| Formula | System | Method | Remark | Result |
|---|---|---|---|---|
| reaction Ru(EtCp)(dmpd)* → Ru(cyclo[C(CHCH3)CHCHCHCH])(dmpd)* + H* on Ru(0001) precovered with 1.3 (EtCp) per nm² | 1.59 nm² cell, dmpd: 2,4-dimethylpentadienyl | harmonic transition-state theory on rev-vdW-DF2 | this method missed its lab check on clean surfaces' barriers; may be too fast, as any rise to the separated fragments isn't counted | log₁₀ of the forward rate constant kf (s⁻¹) at 200 °C 9.5; log₁₀ of the forward rate constant kf (s⁻¹) at 300 °C 10.2; log₁₀ of the forward rate constant kf (s⁻¹) at 400 °C 10.7 |
| the reaction CH3NC* + O* → CH2NC* + OH* on Mo(110) | - | harmonic transition-state theory on r²SCAN+rVV10//rev-vdW-DF2 | the same calculation in rev-vdW-DF2 missed its lab check on barriers | log10 of the forward rate coefficient in s⁻¹ per surface site at 200 °C, for unit coverages of the reactants -6.2; log10 of the forward rate coefficient in s⁻¹ per surface site at 300 °C, for unit coverages of the reactants -2.9; log10 of the forward rate coefficient in s⁻¹ per surface site at 400 °C, for unit coverages of the reactants -0.6; log10 of the backward rate constant in site⁻¹ s⁻¹ at 300 °C and unit coverages 7.2 |
| the reaction CF4* → CF3* + F* on Rh(111) | - | harmonic transition-state theory on RPBE//rev-vdW-DF2 | - | log₁₀ of the forward rate constant kf (s⁻¹) at 200 °C -9.0; log₁₀ of the forward rate constant kf (s⁻¹) at 300 °C -5.0; log₁₀ of the forward rate constant kf (s⁻¹) at 400 °C -2.2; log10 of the backward rate constant in site⁻¹ s⁻¹ at 300 °C and unit coverages -1.9; log10 of the reactive sticking probability at 300 °C -20.6 |
| Ir(CH2CHCH2)3 + H → Ir(CH2CHCH2)2 + CH3CHCH2 reaction with all species adsorbed on Ir(211) | - | harmonic transition-state theory on optB88-vdW//rev-vdW-DF2 | the same calculation in rev-vdW-DF2 missed its lab check on barriers; a much lower path may exist; only an estimate, as no saddle converged | log10 of the forward rate coefficient in s⁻¹ per surface site at 200 °C, for unit coverages of the reactants -4.7; log10 of the forward rate coefficient in s⁻¹ per surface site at 300 °C, for unit coverages of the reactants -1.4; log10 of the forward rate coefficient in s⁻¹ per surface site at 400 °C, for unit coverages of the reactants 0.9; log10 of the backward rate constant in site⁻¹ s⁻¹ at 300 °C and unit coverages -8.7 |